{"formula": "Sr2HfTiO6", "sg": "I4/m", "xc": "mBJ", "remark": "doubtful", "mean electron mass [electron masses]": 1.08}
{"formula": "AgCuSn", "sg": "I4mm", "case": "at 4 GPa", "xc": "r2SCAN", "change in volume [%]": -3.964}
{"formula": "AuCoMn2", "sg": "P4/mmm", "case": "sheared by +3.6% between the [110] and [001] axes", "xc": "PBEsol", "remark": "not the ground state", "mean distance to the nearest neighbour [Å]": 2.513, "shortest distance from Co to its first shell of neighbours [Å]": 2.458, "longest distance from Co to its first shell of neighbours [Å]": 2.542}
{"formula": "O6Sn2TiZr", "sg": "Amm2", "xc": "PBE", "volume [Å³ per atom]": 14}
{"formula": "Al2N5Sc2Y", "sg": "R3m", "case": "under an applied pressure of 1.5 GPa", "xc": "LDA", "remark": "doubtful: the gap is so narrow that the bands may be inverted", "hole mass (harmonic mean over directions) [m_e]": 0.428}
{"formula": "RuCo3GeSi3", "sg": "R3", "xc": "r2SCAN", "energy of formation [eV per atom]": -0.4}
{"formula": "ordered Sc0.8Ga0.2N", "sg": "Immm", "xc": "SevenNet-0 (machine-learned potential)", "volume [Å³ per atom]": 11}
{"formula": "CdHg2Te4Zn", "sg": "Pmm2", "xc": "MACE-MPA-0+D3(BJ) (machine-learned potential)", "bulk modulus [GPa]": 42}